Computed values

Formula & Space group & Case & Method & Isotropic shear modulus μ (Hill approximation) [GPa] & VRH-averaged elastic modulus E [GPa] & Poisson's ratio (Voigt–Reuss–Hill average) & Empirical Vickers hardness estimate [GPa] & Polycrystalline longitudinal sound velocity [km/s] & S-wave velocity of the polycrystalline material [km/s] \\
\hline
InGaAs$_{2}$ (indium gallium arsenide) & P3m1 & 2 + 2 superlattice & GFN1-xTB (tight binding) & 17.04 & 46.56 & 0.366 & 2.573 & 3.827 & 1.760 \\